First-principles data

Within DFT-r2SCAN, an In atom (bonded to 6 O; to 5 O without the defect; 2.70 Å from the defect) at interstitial H (charge +1; as a hydroxyl; nearest metals Zn at 2.4 Å, In at 2.6 Å, In at 2.7 Å, Zn at 2.9 Å and Zn at 3.0 Å) in amorphous InGaZnO4 (cooled at 3 K/ps) (remark: such values missed their lab check, which had only other elements; a learned potential made the glass; the sign means little, as η is near 1) is found to have a quadrupole coupling C_Q of ¹¹⁵In of -130 MHz and a field-gradient asymmetry η of 0.92.